Calculations on Tc on Sn's site in rutile SnO2 (P42/mnm) (in its lowest form at each charge) with HSE06 (remark: the supercell may bias an open shell's anisotropy; not checked against measurements) yield a change in formation energy at a hydrostatic volume change of -1.5% (charge +2, Fermi level at the valence band top) of -107 meV, a change in formation energy at a hydrostatic volume change of +1.5% (charge +2, Fermi level at the valence band top) of 99 meV, a change in formation energy at -2% biaxial strain in the (001) plane (charge +2, Fermi level at the valence band top) of -243 meV, a change in formation energy at +2% biaxial strain in the (001) plane (charge +2, Fermi level at the valence band top) of 159 meV, a change in formation energy at -1% strain under uniaxial stress along [100] (charge +2, Fermi level at the valence band top) of -27 meV and a change in formation energy at +1% strain under uniaxial stress along [100] (charge +2, Fermi level at the valence band top) of 17 meV.
Calculations on Y on the Hf site adjacent to C on the O site in polar orthorhombic HfO2 (Pca21) (ground-state configuration in each charge state) with HSE06 (remark: the supercell may bias an open shell's anisotropy; not checked against measurements) yield a change in formation energy at a hydrostatic volume change of -1.5% (charge 0) of 205 meV, a change in formation energy at a hydrostatic volume change of +1.5% (charge 0) of -203 meV, a change in formation energy at +2% biaxial strain in the (001) plane (charge 0) of -728 meV and a change in formation energy at +1% strain under uniaxial stress along [100] (charge 0) of -132 meV.
With HSE06, we obtain for the Si vacancy adjacent to O on the C site in 3C-CSi (ground-state configuration in each charge state) (remark: not checked against measurements) a change in formation energy at a hydrostatic volume change of -1.5% (charge -1, Fermi level at the valence band top) of -20 meV, a change in formation energy at a hydrostatic volume change of +1.5% (charge -1, Fermi level at the valence band top) of 5 meV and a change in formation energy at -1% strain under uniaxial stress along [110] in the most favourable orientation (charge -1, Fermi level at the valence band top) of -129 meV.
Calculations on a single vacancy adjacent to a substitutional Te impurity in diamond cubic Si (Fd-3m) (ground-state configuration in each charge state) with HSE06 yield a change in formation energy at a hydrostatic volume change of -1.5% (charge +1, Fermi level at the valence band top) of -59 meV, a change in formation energy at a hydrostatic volume change of +1.5% (charge +1, Fermi level at the valence band top) of 36 meV, a change in formation energy at -2% biaxial strain in the (001) plane in the most favourable orientation (charge +1, Fermi level at the valence band top) of -308 meV, a change in formation energy at +2% biaxial strain in the (001) plane in the most favourable orientation (charge +1, Fermi level at the valence band top) of 73 meV, a change in formation energy at -1% strain under uniaxial stress along [110] in the most favourable orientation (charge +1, Fermi level at the valence band top) of -108 meV and a change in formation energy at +1% strain under uniaxial stress along [110] in the most favourable orientation (charge +1, Fermi level at the valence band top) of 6 meV.
Calculations on interstitial H adjacent to Ca on the Al site in wurtzite AlN (ground-state configuration in each charge state) with HSE06 (remark: not checked against measurements) yield a change in formation energy at a hydrostatic volume change of -1.5% (charge 0) of 275 meV, a change in formation energy at a hydrostatic volume change of +1.5% (charge 0) of -270 meV, a change in formation energy at -2% biaxial strain in the (001) plane (charge 0) of 602 meV, a change in formation energy at +2% biaxial strain in the (001) plane (charge 0) of -624 meV, a change in formation energy at -1% strain under uniaxial stress along [100] in the most favourable orientation (charge 0) of 107 meV and a change in formation energy at +1% strain under uniaxial stress along [100] in the most favourable orientation (charge 0) of -112 meV.
Calculations on C on Al's site next to Y on Al's site in alpha-Al2O3 (R-3c) (in its lowest form at each charge) with HSE06 (remark: not checked against measurements) yield a change in formation energy at a hydrostatic volume change of -1.5% (charge +1, Fermi level at the valence band top) of 369 meV, a change in formation energy at a hydrostatic volume change of +1.5% (charge +1, Fermi level at the valence band top) of -376 meV, a change in formation energy at -2% biaxial strain in the (001) plane (charge +1, Fermi level at the valence band top) of 646 meV, a change in formation energy at +2% biaxial strain in the (001) plane (charge +1, Fermi level at the valence band top) of -491 meV, a change in formation energy at -1% strain under uniaxial stress along [100] in the most favourable orientation (charge +1, Fermi level at the valence band top) of 76 meV and a change in formation energy at +1% strain under uniaxial stress along [100] in the most favourable orientation (charge +1, Fermi level at the valence band top) of -122 meV.
Calculations on N on P's site next to a vacancy of Ga in zinc-blende GaP (F-43m) (in its lowest form at each charge) with HSE06 (remark: not checked against measurements) yield a change in formation energy at a hydrostatic volume change of -1.5% (charge -1, Fermi level at the valence band top) of -197 meV, a change in formation energy at a hydrostatic volume change of +1.5% (charge -1, Fermi level at the valence band top) of 170 meV, a change in formation energy at -2% biaxial strain in the (001) plane in the most favourable orientation (charge -1, Fermi level at the valence band top) of -451 meV, a change in formation energy at +2% biaxial strain in the (001) plane in the most favourable orientation (charge -1, Fermi level at the valence band top) of 54 meV, a change in formation energy at -1% strain under uniaxial stress along [110] in the most favourable orientation (charge -1, Fermi level at the valence band top) of -191 meV and a change in formation energy at +1% strain under uniaxial stress along [110] in the most favourable orientation (charge -1, Fermi level at the valence band top) of -21 meV.